Computed values

compound & case & functional & remark & base-10 logarithm of the reactive sticking coefficient at 300 °C \\
\hline
splitting of surface-bound C$_2$H$_2$ into 2 surface-bound CH fragments on iridium(111) with a pre-existing silicon coverage of 16.5 atoms per nm² & 1.03 nm² cell & harmonic transition-state theory on r2SCAN+rVV10//rev-vdW-DF2 & the same calculation in rev-vdW-DF2 missed its lab check on clean surfaces' barriers; the layer has a lower arrangement that the search missed; the surface itself rearranges; the layer is metastable & 0.0 \\